Computed values

| Formula | System | Functional | Remark | Result |
|---|---|---|---|---|
| (101) surface of α-cristobalite SiO₂ with 4.9 Q³ silanols/nm² | band of the Si-O stretch of OH bonded to Hf and Si (one mode per cell) at the reacting site after the step O-HfI3* + H2O → O-HfI2(OH)* + HI (earlier: HfI4 binds at O-H and loses I as HI), 1.6 nm² surface cell | r2SCAN+rVV10 | not checked against measurements; the product may have lower forms; less sure, as it couples to atoms that were held | infrared intensity (per cell, field normal to the surface) 36 km/mol |
| Si(100)-(2×1), with one H on each dimer atom | band of the skeletal bend at CH bonded to two C and Hf (mixed with the bend of CH bonded to two C and Hf; the highest in wavenumber of 3 such; 2 modes per cell) at the reacting site after the step Si-H* + Hf(MeCp)2Me(OMe) → Si-Hf(MeCp)2(OMe)* + CH4, 1.2 nm² cell | GGA-PBEsol | not checked against measurements; the product may have lower forms; rough, from few k-points | infrared intensity (per cell, summed over both in-plane directions) 16 km/mol |
| β-Si₃N₄(0001) surface terminated with 6.0 NH₂ and 6.0 NH per nm² | band of the bend of NH bonded to two Si (mixed with the wag of CH2 bonded to C and Si; one mode per cell) at the reacting site after the step N-H* + Si(nPr)(OMe)3 → N-Si(nPr)(OMe)2* + MeOH, 1.5 nm² surface cell | GGA-PBEsol | not checked against measurements; the product may have lower forms | infrared intensity (per cell, field normal to the surface) 85 km/mol |